First-principles data

- monoclinic zirconium oxide, ($\mathrm{N_{O}}$–$\mathrm{F_{i}}$) defect complex, charge -1, spin 1/2, on the O site with 3 Zr at a mean 2.09 Å, about C1 symmetry, nucleus: Zr with 7 O at 2.05 to 2.29 Å, 4.4 Å from the atom with the most spin: HSE06 (remark: this charge is never the stable one; the isotropic part lacks core polarization) ⁹¹Zr dipolar hyperfine term T (A∥ = a$_{iso}$ + 2T) -1.20 MHz
- hafnium zirconate (Pc), ($\mathrm{Ga_{Hf}}$–$\mathrm{Ta_{Hf}}$) defect complex, polar orthorhombic phase, Hf and Zr in alternate (001) planes, charge -1, spin 1/2, about C1 symmetry, nucleus: Zr with 7 O at 2.03 to 2.29 Å, 3.44 Å from the atom with the most spin: PBEsol on HSE06 geometries (remark: hardly checked against measurements for such a metal; the isotropic part lacks core polarization) ⁹¹Zr dipolar hyperfine term T (A∥ = a$_{iso}$ + 2T) -0.73 MHz